Computed values

formula	symmetry	theory	cell volume per atom [Å^3/atom]
Al4Se3S	P3m1	DFT-LDA	23.3